Computed values

DFT (PBEsol) run on thortveitite-type Sc2Ge2O7, tin dopant on a germanium site (SnGe), 1 of 6 replaced finished: energy of substitution = 1.02 eV
PET-OMat-S (machine-learned potential) run on PdPtLa2P2 [P-6m2], arsenic dopant on a phosphorus site (AsP) (next to 3 Pd), 1 of 8 replaced finished: energy of substitution = 0.24 eV
hybrid DFT (HSE06) run on Al2Zn2Y [I4/mmm], gallium dopant on an aluminum site (GaAl), 1 of 10 replaced finished: energy of substitution = -0.05 eV
PET-OMat-S (machine-learned potential) run on D019 Fe3Sn [P63/mmc], Zn substituting for Fe, 1 in 18 finished: energy of substitution = 0.43 eV
DFT (PBEsol) run on Y5Si3 [P63/mcm], Nb substituting for Si, 1 in 12 finished: energy of substitution = 3.49 eV
DFT (r2SCAN) run on In2GaAlSb4 [P-4m2], Cd substituting for In (site 2 of 3), 1 in 8 finished: energy of substitution = 0.63 eV
hybrid DFT (HSE06) run on TaHfN [P4/nmm], zirconium dopant on a tantalum site (ZrTa), 1 of 8 replaced (remark: doubtful: it includes the strain energy of another functional's geometry) finished: energy of substitution = 0.52 eV
hybrid DFT (HSE06) run on Ca2TeCl2 [P-3m1], selenium dopant on a tellurium site (SeTe), 1 of 6 replaced (remark: doubtful: it includes the strain energy of another functional's geometry) finished: energy of substitution = -0.88 eV
LAK run on AlGa2In3N6 [P2], phosphorus dopant on a nitrogen site (PN) (next to 2 Ga and 2 In), 1 of 12 replaced (remark: doubtful: it includes the strain energy of another functional's geometry) finished: energy of substitution = 1.50 eV
SCAN+rVV10 run on MoSnSe4, tellurium dopant on a selenium site (TeSe) (next to 2 Mo and 1 Sn) in a sheet, 1 of 24 replaced (remark: doubtful: it includes the strain energy of another functional's geometry) finished: energy of substitution = 0.47 eV
r2SCAN+SOC run on Zn4Cd2SSe5 [Cm], aluminum dopant on a zinc site (AlZn) (site 4 of 4), 1 of 12 replaced (remark: doubtful) finished: energy of substitution = 0.98 eV
r2SCAN+rVV10 run on Ga8Ru3Y3 [C2/m], iron dopant on a ruthenium site (FeRu) (4-fold site), 1 of 6 replaced finished: energy of substitution = 0.52 eV